{"formula": "YMnAu4", "sg": "P4/mmm", "xc": "r²SCAN", "states at the Fermi level per eV per atom of its element (Y 4d)": 0.46, "states at the Fermi level per eV per atom of its element (Mn 3d)": 0.23, "states at the Fermi level per eV per atom of its element (Au 5d)": 0.037}
{"formula": "C2H6KO10P2V2", "sg": "P-1", "xc": "r²SCAN+U+rVV10", "nearest neighbours (H–O) [Å]": 0.98, "nearest neighbours (H–C) [Å]": 1.09, "nearest neighbours (P–O) [Å]": 1.52, "nearest neighbours (V–O) [Å]": 1.61, "nearest neighbours (K–O) [Å]": 2.67}
{"formula": "K3Ag3ZnF8", "sg": "R-3m", "xc": "r²SCAN", "mean Bader basin volume (K) [Å³]": 18.5, "mean Bader basin volume (Ag) [Å³]": 20.5, "mean Bader basin volume (Zn) [Å³]": 8.6, "mean Bader basin volume (F) [Å³]": 14.4}
{"formula": "La2GeTe", "sg": "R-3m", "xc": "r²SCAN+rVV10", "sunlight absorbed by an opaque piece [%]": 63, "daylight through a 10 nm film [%]": 45, "width of hyperbolic range [eV]": 0.00, "mean interband ε2 from 800 to 2500 nm": 13}
{"formula": "PtIr2Te6", "sg": "C2/m", "xc": "r²SCAN+rVV10", "electrons per atom (filled shells, Pt 5d)": 8.8, "band centre from the Fermi level (filled shells, Pt 5d) [eV]": -4.39, "electrons per atom (filled shells, Ir 5d)": 8.0, "band centre from the Fermi level (filled shells, Ir 5d) [eV]": -3.29, "electrons per atom (filled shells, Te 5s)": 1.9, "band centre from the Fermi level (filled shells, Te 5s) [eV]": -12.21}
{"formula": "BaY2Ga6", "sg": "P6/mmm", "xc": "r²SCAN", "resistivity times mean free path along worst axis [×10⁻¹⁶ Ω m²]": 24.0}
{"formula": "MgCoNi", "sg": "Imma", "xc": "r²SCAN", "states at the Fermi level [per eV per atom]": 0.52}
{"formula": "AlZr4Se8", "sg": "F-43m", "xc": "r²SCAN", "absorption of a small sphere in water (400 to 700 nm) [μm²/μm³]": 11, "absorption of a small sphere in water (700 to 1350 nm) [μm²/μm³]": 6.2}
{"formula": "Ba3MnPuS6", "sg": "R-3c", "xc": "r²SCAN+rVV10", "theoretical band gap with spin-orbit coupling [eV]": 0.08}
{"formula": "ThCr2Si2-type HoIr2Si2", "xc": "r²SCAN", "electrons per atom (filled shells, Ho 5d)": 2.2, "band centre from the Fermi level (filled shells, Ho 5d) [eV]": -3.36, "electrons per atom (filled shells, Ir 5d)": 8.1, "band centre from the Fermi level (filled shells, Ir 5d) [eV]": -3.89, "electrons per atom (filled shells, Si 3p)": 2.8, "band centre from the Fermi level (filled shells, Si 3p) [eV]": -4.75}
{"formula": "Cs3Cu2Cl7", "sg": "Ccce", "xc": "r²SCAN+rVV10", "nearest neighbours (Cu–Cl) [Å]": 2.24, "nearest neighbours (Cs–Cl) [Å]": 3.46}
{"formula": "CsNaAsCl6", "sg": "P312", "xc": "r²SCAN+rVV10", "net magnetic moment [μB/atom]": 0.00}
{"formula": "BaIrF6", "sg": "R-3", "xc": "r²SCAN", "electron density of states mass [m_e]": 4.1, "effective density of conduction states at 300 K [per cm³]": 2.1e+20, "distance to the next conduction band of its spin [eV]": 2.95, "distance to the conduction bottom of the other spin [eV]": 2.73, "hole mass [m_e]": 12, "hole density of states mass [m_e]": 13}
{"formula": "C6H6ClN3O2", "sg": "Pc", "xc": "r²SCAN", "r2SCAN gap without the coupling [eV]": 3.32}
{"formula": "Sr2CaSnH2", "sg": "Cmcm", "xc": "r²SCAN+rVV10", "energy above hull [meV/atom]": 18, "cohesive energy [eV/atom]": 3.11, "density [g/cm³]": 3.71, "formation energy with spin-orbit coupling [eV/atom]": -0.737}
{"formula": "UNi4P2", "sg": "P42/mnm", "xc": "r²SCAN", "plasma frequency [eV]": 2.32, "rms Fermi velocity [×10⁵ m/s]": 1.90, "resistivity times mean free path [×10⁻¹⁶ Ω m²]": 19.7, "lowest plasma frequency [eV]": 1.88, "highest plasma frequency [eV]": 3.02, "resistivity times mean free path along best axis [×10⁻¹⁶ Ω m²]": 13.6}